Calculated properties

Ca4AuSnN2 (Amm2, No. 38) was studied in DFT-r2SCAN, where its mean Bader basin volume V_Bader of Ca equals 14.3 Å^3, its mean Bader basin volume V_Bader of Au equals 34.4 Å^3, its mean Bader basin volume V_Bader of Sn equals 34.4 Å^3 and its mean Bader basin volume V_Bader of N equals 21.0 Å^3.